Calculated properties

orthorhombic barium zinc oxysulfide (#63); r²SCAN+rVV10; shear modulus G 41 GPa; Young's modulus 103 GPa
orthorhombic Fe$_{5}$Ga$_{2}$Si (#59); r2SCAN; shear modulus G 38 GPa; Young's modulus 105 GPa
cubic Ti$_{2}$Ni (#227); r2SCAN; shear modulus G 51 GPa; Young's modulus 137 GPa
orthorhombic CuAlTeS (#24); r2SCAN; shear modulus G 30.6 GPa; Young's modulus 79.8 GPa
La2MnH6 (Fm-3m); r2SCAN; shear modulus G 23 GPa; Young's modulus 63 GPa
rhombohedral manganese orthotellurate (#148); r²SCAN+U; shear modulus G 51 GPa; Young's modulus 136 GPa
monoclinic CdSnSbP (#9); r²SCAN+rVV10; shear modulus G 25 GPa; Young's modulus 65 GPa
Sr6YAl(BO3)6 (R-3); r2SCAN; shear modulus G 50 GPa; Young's modulus 128 GPa